Calculated properties

Crystal, System, Method, Remark, "Energy of reactive adsorption from the gas phase, negative for exothermic adsorption [eV]"
HF adsorbate on non-crystalline InGaZnO4 with an areal density of 6.9 OH groups per nm², "coverage 0.86 per nm², reacted: split into F (on Ga) and H (on O), 1 F-H bond opened", r²SCAN+rVV10, "not checked against measurements; one small patch, and a learned potential made the glass; the surface is metastable, as it has a lower form; other products may be lower", -1.66
InEt3 adsorbed on bare β-Ga2O3(010), "coverage 0.73 per nm², reacted: split into InC4H10 (on O) and C2H5 (on Ga), 1 In-C bond opened", r²SCAN+rVV10, "not checked against measurements; the surface is metastable, as it has a lower form; other products may be lower", -4.00
Si2H6(ads) on clean Co(0001), "coverage 1.19 per nm², reacted: split into Si2H4 (on Co) and 2 × H (on Co), 2 Si-H bonds opened", rev-vdW-DF2, the same calculation in r2SCAN+rVV10 missed its lab check; other products may be lower, -3.75
"SF6 adsorbed on Si(100)-(2×1), with one NH2 and one H on each dimer, and every NH2 on the same side of the row", "coverage 0.85 per nm², reacted: split into SF4 (unbound) and 2 × F (on Si), 2 S-F bonds opened", RPBE-D3//r²SCAN+rVV10, not checked against measurements; other products may be lower, -4.23
Sr(C5Me5)2 adsorbed on α-cristobalite SiO2(101) with 4.9 single silanols per nm², "coverage 0.61 per nm², reacted: split into SrC10H15 (on O) and C10H16 (with H from the surface, unbound), 5 Sr-C bonds opened", RPBE-D3//r²SCAN+rVV10, the same calculation in r2SCAN+rVV10 missed its lab check; other products may be lower, -2.26
"SiCl4(ads) on bare cubic-phase TaN(100), distorted", "coverage 0.65 per nm², reacted: split into Si (on N) and 4 × Cl (on Ta), 4 Si-Cl bonds opened", rev-vdW-DF2, "the same calculation in r2SCAN+rVV10 missed its lab check; the thin slab distorts; the surface is metastable, as it has a lower form; other products may be lower", -3.75
W(NtBu)2(NMe2)2 adsorbed on bare Mo(110), "coverage 0.65 per nm², reacted: split into WC10H24N3 (on Mo) and C2H6N (on Mo), 1 W-N bond opened", r²SCAN+rVV10, this method missed its lab check; other products may be lower, -5.46
NF3 adsorbed on an amorphous Si3N4 surface carrying 4.3 NH2 and 4.3 NH groups per nm², "coverage 0.86 per nm², reacted: split into N2 (with N from the surface, unbound), 2 × F (on Si) and HF (with H from the surface, unbound), 3 F-N bonds opened", RPBE-D3//r²SCAN+rVV10, "not checked against measurements; one small patch, and a learned potential made the glass; the surface is metastable, as it has a lower form; other products may be lower", -7.96
"CF2 adsorbed on fluorinated anatase TiO2(101), with 5.2 terminal F and 5.2 bridging F per nm²", "coverage 0.86 per nm², reacted: CF3 (with F from the surface, on Ti)", ωB97M-V//r²SCAN+rVV10, not checked against measurements; other products may be lower, -0.47
Me2AlCl on bare Cu2O(111), "coverage 0.81 per nm², reacted: split into AlCH3Cl (on Cu and O) and CH3O (with O from the surface, unbound), 1 Al-C bond opened", ωB97M-V//r²SCAN+rVV10, "not checked against measurements; counts from the monomer, though the vapour can be largely dimers; the surface is metastable, as it has a lower form; other products may be lower", -4.09
"AlCl3 on GaN(10-10) with OH on all top Ga sites and H on all top N sites, one per site", "coverage 1.01 per nm², reacted: split into AlOHCl2 (with OH from the surface, on O) and Cl (on Ga), 1 Al-Cl bond opened", HSE06-D3//r²SCAN+rVV10, "not checked against measurements; counts from the monomer, though the vapour can be largely dimers; other products may be lower", -2.73
"HF/hydroxylated m-HfO2(-111), OH density 2.3 nm⁻² terminal and 2.3 nm⁻² bridging", "coverage 0.76 per nm², reacted: split into F (on Hf) and H (on O), 1 F-H bond opened", HSE06-D3//r²SCAN+rVV10, not checked against measurements; other products may be lower, -1.72
"GaMe3 adsorbed on bare Ge(100), with buckled dimers (p(2×2))", "coverage 0.78 per nm², reacted: split into GaC2H6 (on Ge) and CH3 (on Ge), 1 Ga-C bond opened", rev-vdW-DF2//r²SCAN+rVV10, the same calculation in r2SCAN+rVV10 missed its lab check; other products may be lower, -1.72
SiMe3(NHSiMe3) adsorbed on bare AlN(10-10), "coverage 0.59 per nm², reacted: split into Si2C5H16N (on Al and N) and CH3 (on Al), 1 Si-C bond opened", ωB97M-V//r²SCAN+rVV10, not checked against measurements; other products may be lower, -3.89
F2 on the 0.25 ML hcp-O (2×2) precovered Ru(0001) surface, "coverage 0.99 per nm², reacted: split into 2 × F (on Ru), 1 F-F bond opened", r²SCAN+rVV10, not checked against measurements, -6.41
InMe3 adsorbed on amorphous Al2O3 with 7.2 OH per nm², "coverage 0.90 per nm², reacted: split into InC2H6 (on O) and CH3 (on Al), 1 In-C bond opened", HSE06-D3//r²SCAN+rVV10, "not checked against measurements; one small patch, and a learned potential made the glass; the surface is metastable, as it has a lower form; other products may be lower", -1.26
"HfI4 adsorbate on a clean NiSi(010) substrate, space group Pnma (No. 62, standard setting), b shortest", "coverage 0.89 per nm², reacted: split into HfI2 (on Ni and Si), I (on Ni) and I (on Si), 2 Hf-I bonds opened", vdW-DF2, "not checked against measurements; the thin slab distorts; the surface is metastable, as it has a lower form; other products may be lower", -0.86
HF adsorbate on the Ti-terminated face of bare TiN(111), "coverage 1.08 per nm², reacted: split into F (on Ti) and H (on Ti), 1 F-H bond opened", vdW-DF2, the same calculation in r2SCAN+rVV10 missed its lab check; other products may be lower, -4.22
O3(ads) on clean Cu(100), "coverage 0.99 per nm², reacted: split into O (on Cu) and O2 (on Cu), 1 O-O bond opened", vdW-DF2, the same calculation in r2SCAN+rVV10 missed its lab check; other products may be lower, -4.78
"GaEt3 adsorbed on fluorinated wurtzite ZnO(10-10), with 11.9 F per nm²", "coverage 0.75 per nm², reacted: split into GaC4H10 (on F and O) and C2H5 (on Zn), 1 Ga-C bond opened", RPBE-D3//r²SCAN+rVV10, "not checked against measurements; the surface is metastable, as it has a lower form; other products may be lower", -1.65
SiH4 adsorbed on bare Ti(0001), "coverage 0.84 per nm², reacted: split into SiH (on Ti) and 3 × H (on Ti), 3 Si-H bonds opened", r²SCAN+rVV10, this method missed its lab check; the slab's magnetism is unchecked; the slab's magnetism is probably much exaggerated, -4.59
"atomic F adsorbed on 4H-SiC(0001), with one H on each top Si atom", "coverage 1.02 per nm², reacted: on 1 Si, H came loose from the slab, and in the surface 1 Si-H bond opened", rev-vdW-DF2//r²SCAN+rVV10, not checked against measurements; other products may be lower, -2.82
SiI4(ads) on clean Rh(111), "coverage 1.01 per nm², reacted: split into SiI (on Rh) and 3 × I (on Rh), 3 I-Si bonds opened", vdW-DF2, the same calculation in r2SCAN+rVV10 missed its lab check, -5.09
"Cl2 adsorbed on Si0.5Ge0.5(100)-(2×1), with one Cl on each dimer atom", "coverage 0.82 per nm², reacted: split into 2 × Cl (on Si), 1 Cl-Cl bond opened", RPBE-D3//r²SCAN+rVV10, not checked against measurements; one random arrangement of the alloy; other products may be lower, -1.42